reaction Ir(MeCp)(chd)* → Ir(MeCp)* + chd* on Ir(211) precovered with 7.7 NH per nm², 1.82 nm² cell, chd: 1,3-cyclohexadiene by rev-vdW-DF2 (remark: the barrier may be far too high, as the path may not begin at the reactant's lowest pose; a lower path may have been missed; DFT didn't follow the whole path) → Ir-C distance in the transition state (breaking bond) 3.09 Å, magnitude of the transition state's imaginary frequency (rigid slab) 54 cm-1, net Bader charge on the adsorbate in the transition state -0.21 e, zero-point correction to the forward barrier -0.11 eV